[r²SCAN] Mn substituting for Al at the Σ5 (310)[001] symmetric tilt grain boundary in IrAl with the CsCl structure, most stable site, one solute atom per 0.85 nm²: solute-to-nearest-Ir distance for the Mn solute = 2.75 Å, solute-to-nearest-Al distance for the Mn solute = 2.98 Å, Bader charge of solute Mn = 0.97 e, Hirshfeld magnetic moment of the Mn solute = 4.01 Bohr magnetons, volume of the Voronoi polyhedron around the Mn solute = 16.2 Å³